DFT results

## Li4CuFeO4 [P2/m]
r2SCAN+rVV10 results
remark: doubtful: it includes the strain energy of another functional's geometry
heat of formation: -1.6 eV/atom

## AlCNbSi [No. 164]
DFT-PBE results
remark: doubtful: it includes the strain energy of another functional's geometry
heat of formation: 0.0 eV/atom

## GeIrPtSi [No. 6]
PET-OMAD-S (machine-learned potential) results
heat of formation: -0.6 eV/atom

## TaNbBi2 [Imm2]
DFT (r2SCAN) results
remark: doubtful: it includes the strain energy of another functional's geometry
heat of formation: 0.4 eV/atom

## CaF2-type NiSi2
DFT (r2SCAN) results
heat of formation: -0.3 eV/atom
observed: formation enthalpy -20.7 kcal/mol (CaF2 type)

## ordered Sn0.25Si0.75O2 [No. 5]
SevenNet-l3i5 (machine-learned potential) results
heat of formation: -2.4 eV/atom

## CdIn2HfO4 [P-3m1]
PBE+D3(BJ) results
heat of formation: -1.6 eV/atom

## Ga4InN4Sb [No. 160]
DFT (LDA) results
heat of formation: -0.4 eV/atom